Calculated properties

- Ag2CdSnTe4 (I-4), elements: metals: r2SCAN+rVV10 energy of the cheapest swap of two unlike atoms 0.17 eV
- orthorhombic Lu$_{2}$Te$_{3}$ (No. 70): r2SCAN+rVV10 (remark: another defect is cheaper) energy of the cheapest swap of two unlike atoms 6.65 eV
- cubic Ti$_{6}$Al$_{2}$O (No. 225): DFT (r2SCAN) energy of the cheapest swap of two unlike atoms 1.98 eV
- orthorhombic Sc$_{2}$SiSe (No. 63): r2SCAN+rVV10 energy of the cheapest swap of two unlike atoms 4.94 eV
- monoclinic Cr$_{3}$Ir$_{7}$ (No. 11), elements: metals: DFT (r2SCAN) energy of the cheapest swap of two unlike atoms -0.17 eV
- CuRhTe4 (P2/m): r2SCAN+rVV10 energy of the cheapest swap of two unlike atoms 0.79 eV
- Sr2AuBi (Fm-3m): r2SCAN+rVV10 energy of the cheapest swap of two unlike atoms 1.51 eV
- ZnSc$_{2}$Se$_{4}$ spinel: DFT (r2SCAN) energy of the cheapest swap of two unlike atoms 1.59 eV
- orthorhombic PdBe$_{2}$ (No. 70): DFT (r2SCAN) energy of the cheapest swap of two unlike atoms 1.69 eV
- orthorhombic AgSc$_{6}$S$_{4}$ (No. 63), elements: metals: DFT (r2SCAN) energy of the cheapest swap of two unlike atoms 2.93 eV
- La5Sb3 (P63/mcm): r2SCAN+rVV10 (remark: another defect is cheaper) energy of the cheapest swap of two unlike atoms 3.51 eV
- orthorhombic LiCaAs (No. 62): DFT (r2SCAN) energy of the cheapest swap of two unlike atoms 1.28 eV
- hexagonal SmCdGa (No. 189): DFT (r2SCAN) energy of the cheapest swap of two unlike atoms 0.32 eV
- Fe4Co5 (I4/mmm), elements: metals: DFT (r2SCAN) energy of the cheapest swap of two unlike atoms 0.44 eV
- τ-boride Sc$_{2}$Ni$_{21}$B$_{6}$: DFT (r2SCAN) energy of the cheapest swap of two unlike atoms 0.86 eV
- SrRhBi2 (Cmcm), elements: metals: r2SCAN+rVV10 energy of the cheapest swap of two unlike atoms 1.08 eV
- Mn3Ga (I4/mmm): DFT (r2SCAN) energy of the cheapest swap of two unlike atoms 0.79 eV
- cubic Gd$_{3}$Sn (No. 221): DFT (r2SCAN) energy of the cheapest swap of two unlike atoms 2.40 eV
- rhombohedral BiSb$_{3}$Te$_{6}$ (No. 160): r2SCAN+rVV10 energy of the cheapest swap of two unlike atoms -0.03 eV
- orthorhombic Ca$_{3}$Pd$_{2}$Pb$_{2}$ (No. 57): DFT (r2SCAN) energy of the cheapest swap of two unlike atoms 1.12 eV
- hexagonal NaSrAs (No. 189): DFT (r2SCAN) energy of the cheapest swap of two unlike atoms 0.85 eV
- NaAlTe2 (I4/mcm): DFT (r2SCAN) energy of the cheapest swap of two unlike atoms 2.47 eV
- tetragonal ordered RhIn$_{0.5}$Al$_{0.5}$ (No. 123): DFT (r2SCAN) energy of the cheapest swap of two unlike atoms 0.77 eV
- orthorhombic AgZnGaS$_{3}$ (No. 20), elements: metals: DFT (r2SCAN) energy of the cheapest swap of two unlike atoms 0.27 eV
- Mg3Ni2Si2 (Pbcm): DFT (r2SCAN) energy of the cheapest swap of two unlike atoms 1.74 eV
- trigonal SrBi$_{2}$O$_{6}$ (No. 162): r2SCAN+rVV10 energy of the cheapest swap of two unlike atoms 4.90 eV
- trigonal NaCuMnTe$_{2}$ (No. 156): r2SCAN+rVV10 energy of the cheapest swap of two unlike atoms -0.15 eV
- rhombohedral In$_{7}$Te$_{10}$ (No. 155), elements: metals: DFT (r2SCAN) energy of the cheapest swap of two unlike atoms 2.17 eV
- rhombohedral LiBiS$_{2}$ (No. 166): DFT (r2SCAN) energy of the cheapest swap of two unlike atoms 0.47 eV
- orthorhombic BaHoAgTe$_{3}$ (No. 63): DFT (r2SCAN) (remark: another defect is cheaper) energy of the cheapest swap of two unlike atoms 1.82 eV
- monoclinic Ta$_{2}$PdS$_{6}$ (No. 12): r2SCAN+rVV10 energy of the cheapest swap of two unlike atoms 3.03 eV
- monoclinic Hf$_{2}$Fe$_{7}$ (No. 12): DFT (r2SCAN) energy of the cheapest swap of two unlike atoms 1.86 eV